Simulation summary

yttrium scandium germanide (YScGe) (I4/mmm, tetragonal) was studied in PBE, where its density of states within about 0.2 eV of the Fermi energy equals 1.252 states/eV per atom, its Voigt–Reuss–Hill shear modulus equals 47.83 GPa, its isotropic Young's modulus in the Voigt–Reuss–Hill (VRH) scheme equals 117.4 GPa, its elastic constant C11 equals 117.7 GPa, its elastic constant C12 equals 50.78 GPa and its elastic constant C13 equals 34.82 GPa.
rock salt InP was studied in GFN1-xTB (tight binding), where its Voigt–Reuss–Hill shear modulus equals 52.20 GPa, its isotropic Young's modulus in the Voigt–Reuss–Hill (VRH) scheme equals 133.7 GPa, its relative energy vs. the sphalerite-type polymorph equals -8.41 meV per atom, its polycrystalline Poisson's ratio ν (Hill average) equals 0.280, its polycrystalline longitudinal sound velocity equals 5.322 km/s and its vt (polycrystal) equals 2.941 km/s. Measurements on InP (F-43m) find a shear modulus of 34 GPa, a Poisson's ratio of 0.36 and a longitudinal speed of sound of 4.99 km/s. Measurements on InP (zincblende, F-43m) find a Young's modulus of 92 GPa (single crystal, 300 K, any direction within (111) plane, derived from measured elastic constants, ultrasound velocity) and a transverse speed of sound of 3.103 km/s (300 K, one of two shear modes).
chernovite-(Y) (YAsO4) was studied in PBE0@PBE, where its calculated direct band gap equals 6.404 eV.
Within PBE, indium gallium zinc oxide (InGaZnO4) (R3m, rhombohedral) (biaxial ε∥ = -1%, (0001) plane) is found to have an average volume per atom of 12.0 Å3/atom.